Simulation summary

HSE06 gives the (100) surface of GaAlO3 in Pna21 (ending in 3 O over 2 O, from the bulk band edges) an ionisation energy of 8.55 eV. r2SCAN with HSE06 band edges predicts that the C_P defect in orthorhombic BaAu2P4 in Fddd, #70 (at the chemical potential limit most favorable to the defect) has a defect formation enthalpy with the Fermi energy at midgap of 2.08 eV. r2SCAN with HSE06 band edges gives the O_i defect in triclinic K4SnO4 in P-1, #2 (at the chemical potential limit most favorable to the defect) a ΔE_f(q = +1) with the Fermi energy at the VBM of 0.83 eV, a ΔE_f(q = 0) with the Fermi energy at the VBM of 1.48 eV, a ΔE_f(q = -1) with the Fermi energy at the VBM of 3.77 eV and a ΔE_f(q = -2) with the Fermi energy at the VBM of 7.16 eV. r2SCAN predicts that the (10-12) surface of trigonal AgSbTeO6 in P-31c, #163 (terminated by 2 O over 2 O and SbTe, from the bulk band edges) has an electron affinity χ of 6.10 eV.